Calculated properties

1. BiTe (P3̄m1): r²SCAN density 7.70 g/cm³, energy above competing phases 3 meV/atom, cohesive energy 2.50 eV/atom, states at Fermi level 0.02 per eV per atom [experiment: density 8.16 g/cm³ (tsumoite, natural mineral, directly measured)]